AlRh$_{4}$Sc$_{3}$ [P4/mmm] | PBEsol | magnetic moment: 0.00 μB/atom
C$_{4}$GaNSi$_{4}$ [R3m] | r²SCAN | magnetic moment: 0.00 μB/atom
K$_{2}$S$_{7}$Sb$_{4}$ [C2/c] | r2SCAN+rVV10 | magnetic moment: 0.00 μB/atom
F$_{6}$GaIn$_{2}$Li [Fm-3m] | r²SCAN | magnetic moment: 0.00 μB/atom
GeMgMn [P4/nmm] | r²SCAN | magnetic moment: 0.00 μB/atom
AsGa$_{3}$S$_{3}$ [Pmm2] | r²SCAN | magnetic moment: 0.00 μB/atom
Cu$_{2}$RaSnTe$_{4}$ [P3$_{1}$21] | r2SCAN+rVV10 | magnetic moment: 0.00 μB/atom
DyLaO$_{5}$S$_{2}$Ti$_{2}$ [I4mm] | r2SCANh (remark: 4f moments left out) | magnetic moment: 0.00 μB/atom
FeGaO$_{6}$Rh$_{2}$ [Pc] | r2SCAN+U | magnetic moment: 0.00 μB/atom
CuO$_{4}$Ru$_{2}$ [Fd-3m] | r²SCAN | magnetic moment: 0.43 μB/atom
O$_{11}$Sc$_{2}$Si$_{4}$ [C2] | r²SCAN | magnetic moment: 0.00 μB/atom
Sc10MoN11 [C2/m] | PBEsol | magnetic moment: 0.00 μB/atom
BiCdO$_{3}$ [R3] | r²SCAN | magnetic moment: 0.00 μB/atom
Al$_{6}$Cu$_{5}$LiP$_{20}$Se$_{4}$Si$_{11}$ [P1] | HSE06 | magnetic moment: 0.00 μB/atom
B2 potassium iodide | r2SCAN+rVV10 | magnetic moment: 0.00 μB/atom
AlGaS$_{3}$ [Cm] | r2SCAN+rVV10 | magnetic moment: 0.00 μB/atom